First-principles data

According to PET-OMAD-S (machine-learned potential), Ta2W3 in P4/mmm (remark: without LO-TO splitting) has a top optical phonon of 199 cm-1.

At the PBEsol level, a neutral In-on-Ba antisite in BaCu2InS4 in I-42m (32-atom cell) (remark: doubtful: the average over energy may be far from the value at the Fermi level itself, and can even change the other way) shows a density of states within about 0.4 eV of the Fermi level of 0.313 states/eV per atom.

At the r2SCAN level, NpSe in Fm-3m shows a net moment of 2.06 μB/atom.

According to r2SCAN, Hf3NiGe2 in #62 has a density of states within about 0.4 eV of the Fermi level of 0.531 states/eV per atom.

At the r2SCAN+D3(BJ)-ATM level, Sb substituting for S in LiAgAl2S4 in I-4 (1 in 16) (remark: doubtful: it includes the strain energy of another functional's geometry) shows a substitution energy of 3.52 eV.

At the r2SCAN+rVV10 level, a neutral titanium vacancy (VTi) in TiCoAl4 in #38 (calculated in a cell of 36 atoms) shows a density of states within about 0.4 eV of the Fermi level of 0.498 states/eV per atom.

At the r2SCAN+SOC level, a neutral ruthenium-on-strontium antisite defect (RuSr) in SrRu2IrGa4 in #166 (relative to the pure elements, supercell of 32 atoms) (remark: doubtful: it includes the strain energy of another functional's geometry) shows a defect formation energy of 3.85 eV.

According to HSE06, the (1 0 0) surface of Na5InS4 in #11 (thickness t = 13.4 Å) has an electron affinity of 1.98 eV.

According to PBEsol, the (1 0 0) surface of BaZnTiSe4 in #125 (thickness t = 8.1 Å) has an electron affinity of 4.10 eV.

According to LDA, the (0 0 1) surface of IrPt in #141 (thickness t = 15.5 Å) has a work function of 6.00 eV.

According to r2SCAN+D4+SOC, a neutral selenium vacancy (VSe) (next to 1 Cd, 2 Hg and 1 Zn) in CdHgZn2Se4 in #6 (relative to the pure elements, supercell of 32 atoms) (remark: doubtful: it includes the strain energy of another functional's geometry) has a defect formation energy of 1.56 eV.

At the PBEsol level, the (10-10) surface of Ra2SrPo3 in P-3m1 (13.1 Å film) (remark: doubtful: the cell's symmetry or starting geometry may have kept it from a lower structure) shows an electron affinity of 3.21 eV.